DFT results

r2SCAN+rVV10 predicts that the initially clean (100) surface of ZrN after 7.2 N per nm² have each been replaced by 3 F (0.84 nm² cell) (remark: a rebuilt layer, which a real surface needn't reach) has a mean net atomic charge (Bader) of added F with 2 Zr neighbors of -0.75 e and a d_F-Zr (avg.), added F bound to 2 Zr of 2.125 angstrom.

r2SCAN+rVV10 predicts that I adsorbed on clean W(110), coverage 1.2 nm⁻² (0.85 nm² cell) has a mean net atomic charge (Bader) of added I with 3 W neighbors of -0.41 e and a d_I-W (avg.), added I bound to 3 W of 2.848 angstrom.